Calculations on Ir₂AuSn₄ [No. 166] with r²SCAN yield an imaginary part of the dielectric constant due to interband transitions at 0.5 eV of 50, an imaginary part of the dielectric constant due to interband transitions at 0.75 eV of 36, an imaginary part of the dielectric constant due to interband transitions at 1 eV of 24, an imaginary part of the dielectric constant due to interband transitions at 1.25 eV of 17, an imaginary part of the dielectric constant due to interband transitions at 1.5 eV of 17 and an imaginary part of the dielectric constant due to interband transitions at 2 eV of 15.
With r²SCAN, we obtain for Y₂ScZrO [No. 123] an imaginary part of the dielectric constant due to interband transitions at 3 eV of 9.7 and an imaginary part of the dielectric constant due to interband transitions at 5 eV of 5.7.
Calculations on Ba₂Pd₆P₃ [No. 189] with r²SCAN yield an imaginary part of the dielectric constant due to interband transitions at 0.5 eV of 42, an imaginary part of the dielectric constant due to interband transitions at 0.75 eV of 30, an imaginary part of the dielectric constant due to interband transitions at 1 eV of 22, an imaginary part of the dielectric constant due to interband transitions at 1.25 eV of 22, an imaginary part of the dielectric constant due to interband transitions at 1.5 eV of 22 and an imaginary part of the dielectric constant due to interband transitions at 2 eV of 13.
With r²SCAN, we obtain for Hf3Mo2Pd [Cmmm] an imaginary part of the dielectric constant due to interband transitions at 3 eV of 15 and an imaginary part of the dielectric constant due to interband transitions at 5 eV of 11.
With r²SCAN, we obtain for BaLaPd₈B₂ [No. 191] an imaginary part of the dielectric constant due to interband transitions at 0.5 eV of 64, an imaginary part of the dielectric constant due to interband transitions at 0.75 eV of 54, an imaginary part of the dielectric constant due to interband transitions at 1 eV of 32, an imaginary part of the dielectric constant due to interband transitions at 1.25 eV of 22, an imaginary part of the dielectric constant due to interband transitions at 1.5 eV of 18 and an imaginary part of the dielectric constant due to interband transitions at 2 eV of 21.
Calculations on Mg₂SbN [No. 194] with r²SCAN yield an imaginary part of the dielectric constant due to interband transitions at 0.5 eV of 0.03, an imaginary part of the dielectric constant due to interband transitions at 0.75 eV of 0.39, an imaginary part of the dielectric constant due to interband transitions at 1 eV of 0.97, an imaginary part of the dielectric constant due to interband transitions at 1.25 eV of 1.0, an imaginary part of the dielectric constant due to interband transitions at 1.5 eV of 1.0 and an imaginary part of the dielectric constant due to interband transitions at 2 eV of 11.
With r²SCAN, we obtain for Fe₆GaAl [No. 123] an imaginary part of the dielectric constant due to interband transitions at 3 eV of 15 and an imaginary part of the dielectric constant due to interband transitions at 5 eV of 6.1.
With r²SCAN, we obtain for Sr₃Zn₃Al₂ [No. 63] an imaginary part of the dielectric constant due to interband transitions at 3 eV of 9.4 and an imaginary part of the dielectric constant due to interband transitions at 5 eV of 3.6.
Calculations on Zr3Cu2Al4 [C2/m] with r²SCAN yield an imaginary part of the dielectric constant due to interband transitions at 3 eV of 12 and an imaginary part of the dielectric constant due to interband transitions at 5 eV of 12.
Calculations on Ca2AlSn2 [C2/m] with r²SCAN yield an imaginary part of the dielectric constant due to interband transitions at 3 eV of 17 and an imaginary part of the dielectric constant due to interband transitions at 5 eV of 5.9.
With r²SCAN, we obtain for CaPdAl₃ [No. 107] an imaginary part of the dielectric constant due to interband transitions at 0.5 eV of 38, an imaginary part of the dielectric constant due to interband transitions at 0.75 eV of 33, an imaginary part of the dielectric constant due to interband transitions at 1 eV of 34, an imaginary part of the dielectric constant due to interband transitions at 1.25 eV of 28, an imaginary part of the dielectric constant due to interband transitions at 1.5 eV of 24 and an imaginary part of the dielectric constant due to interband transitions at 2 eV of 14.
With r²SCAN, we obtain for CaNiZn [No. 12] an imaginary part of the dielectric constant due to interband transitions at 3 eV of 8.6 and an imaginary part of the dielectric constant due to interband transitions at 5 eV of 3.4.